Calculated properties

crystal & symmetry & functional & remark & result & measured \\
\hline
Pb$_{2}$Nb$_{2}$O$_{3}$(SeO$_{3}$)$_{4}$ & C2/c, no. 15 & r2SCAN meta-GGA & - & calculated least direct gap 3.08 eV; calculated band gap with spin-orbit coupling 3.02 eV & Pb2Nb2O3(SeO3)4 (monoclinic): band gap 3.15 eV \\
LiHgO & C2/m, no. 12 & HSE06 hybrid DFT & - & calculated least direct gap 2.62 eV; calculated band gap with spin-orbit coupling 2.29 eV; calculated least direct gap with spin-orbit coupling 2.59 eV & - \\
C$_{16}$H$_{17}$ClN$_{2}$O$_{3}$ & P$\bar{1}$, no. 2 & HSE06 hybrid DFT & - & calculated least direct gap 3.04 eV; calculated band gap with spin-orbit coupling 2.95 eV & - \\
Ho2CrO6 & C2/c & HSE06 hybrid DFT & 4f levels left out & calculated least direct gap 3.05 eV & - \\
Fr$_{2}$LiYI$_{6}$ & Fm$\bar{3}$m, no. 225 & HSE06 hybrid DFT & - & calculated least direct gap 4.00 eV; calculated band gap with spin-orbit coupling 3.77 eV; calculated least direct gap with spin-orbit coupling 3.77 eV & - \\
SrFePuN3 & P21/m & HSE06 hybrid DFT & - & calculated least direct gap 2.05 eV & - \\
CaHfCl$_{6}$ & P$\bar{3}$1c, no. 163 & HSE06 hybrid DFT & - & calculated least direct gap 5.67 eV; calculated band gap with spin-orbit coupling 5.48 eV; calculated least direct gap with spin-orbit coupling 5.59 eV & - \\
ScInSeS & R3m, no. 160 & HSE06 hybrid DFT & - & calculated least direct gap 2.27 eV; calculated band gap with spin-orbit coupling 0.89 eV & - \\